Computed values

Within rev-vdW-DF2, the CH3C(O)NCH2/Ni(111) adsorption system is found to have a smallest bond length between C of the adsorbate and Ni of the surface of 1.95 Å, a smallest bond length between N of the adsorbate and Ni of the surface of 1.99 Å, a smallest bond length between O of the adsorbate and Ni of the surface of 1.98 Å, a r_max(C–N), adsorbate-internal bonds of 1.45 Å, an intramolecular C–C bond length of the adsorbed species of 1.50 Å and a C–O bond length in the adsorbate of 1.26 Å.